When bismuth incorporated on the titanium sublattice in GaTi2N MAX phase (1 in every 16 substituted) is calculated with r²SCAN+SOC, the density of states within about 0.4 eV of the Fermi level is 0.455 states/eV per atom. When nickel incorporated on the indium sublattice (site 2 of 2) in epsilon-InSe (P-6m2) (1 in every 16 substituted) is calculated with r²SCAN+rVV10, the net spin moment of the cell is 1 μB and the largest spin moment on one atom is 0.881 μB. We ran DD-PBE0 on IrMnZrGe (F-43m) and found that its calculated band gap is 0.68 eV. When Ag2ThNa2Se4 (C2/m) is calculated with HISS, the calculated smallest direct gap is 2.346 eV. When titanium incorporated on the zirconium sublattice in AgZrHf (I4mm) (1 in every 9 substituted) is calculated with TM, the density of states within about 0.4 eV of the Fermi level is 0.592 states/eV per atom. We ran r2SCAN meta-GGA on a neutral vacancy on the molybdenum sublattice in Mo2WHfSi8 (Cmmm) (24 atoms/cell) and found that its density of states within about 0.4 eV of the Fermi level is 0.286 states/eV per atom. When the (100) surface plane of ZnIr3 (I4/mmm) (film 5.7 angstroms in thickness) is calculated with r2SCAN meta-GGA, the work function is 5.34 eV. When zinc incorporated on the gold sublattice in In3Au2Sb (P-4m2) (1 in every 8 substituted) is calculated with GGA-PBEsol, the substitution energy is 0.78 eV.